DFT results

[rev-vdW-DF2 on r2SCAN+rVV10 geometries] Ru (single atom) / free-standing pristine 1L 1T-PtS2 (remark: not checked against measurements; may not be converged; assumes that the spin changes freely): permeation barrier across the sheet, referenced to the lowest-energy site = 1.98 eV
[r2SCAN+rVV10//rev-vdW-DF2] reaction HF* → F* + H* on N-terminated ε-TaN(10-11) (remark: the same calculation in rev-vdW-DF2 missed its lab check; no saddle, as the path falls straight to the products; a reactant or product has no intact minimum): apparent activation energy along the proposed path, relative to the reactant in the gas phase = -0.97 eV
[r2SCAN+rVV10//rev-vdW-DF2] PF3 adsorbed on Rh(111) with a precoverage of 4.0 CO nm⁻², slab area 1.01 × 10⁻¹⁴ cm² per cell (remark: the same calculation in rev-vdW-DF2 missed its lab check on clean surfaces; the slab's lower magnetic state isn't used): E_ads (negative if bound) = -2.26 eV, shift in adsorption energy vs. the clean surface (positive if weaker) = 0.02 eV
[r2SCAN+rVV10] (0001)-oriented rhenium with a clean surface, etch step Cl2(g) → 2 Cl (each on 3 Re) (Cl2 breaking its Cl-Cl bond), periodic surface cell, 1.05 nm² in area (remark: not checked against measurements; no saddle was found): activation energy from the initial state = 0.00 eV